Computed values

| crystal | symmetry | system | method | mean density of states in a window of roughly ±0.4 eV centred on EF [states/eV per atom] |
|---|---|---|---|---|
| Ta3V2CN4 | P-6m2 | tantalum-site titanium (site 1 of 2), 1 in 12 | BEEF-vdW | 0.468 |